DFT results

Formula & Space group & System & Theory & Result & measured \\
\hline
Na2HPO3·5H2O & Pmn21 & - & r²SCAN+rVV10 & vibrational free energy (50 K) 191 meV/atom; vibrational free energy (100 K) 190 meV/atom; vibrational free energy (200 K) 183 meV/atom; vibrational free energy (298 K) 171 meV/atom; vibrational free energy (600 K) 110 meV/atom; vibrational free energy (1000 K) -13 meV/atom & - \\
Sr5BiNi2O10 & I4/mmm & - & r²SCAN+U & states at Fermi level with spin-orbit coupling 0.15 per eV per atom & - \\
CdSiAsP & I2$_{1}$2$_{1}$2$_{1}$ & free holes & HSE06+SOC & Seebeck coefficient at 900 K (doping 1e+18 per cm³) 695 μV/K; Seebeck coefficient at 900 K (doping 1e+19 per cm³) 498 μV/K; Seebeck coefficient at 900 K (doping 1e+20 per cm³) 310 μV/K; Seebeck coefficient at 900 K (doping 1e+21 per cm³) 150 μV/K & - \\
fcc palladium & - & - & r²SCAN & mean linear thermal expansion at 300 K 12.0 ppm/K; mean linear thermal expansion from 300 to 1000 K 12.3 ppm/K; fully quasi harmonic thermal expansion at 300 K 13.1 ppm/K; mean Gruneisen parameter at 300 K 2.33; thermal pressure at 300 K 6.4 MPa/K; zero point swelling 0.39 % of volume & linear thermal expansion coefficient = 11.9 10⁻⁶/K (273 to 373 K, mean, from total elongation 0-100 °C), Grüneisen parameter = 2.23 (fcc) \\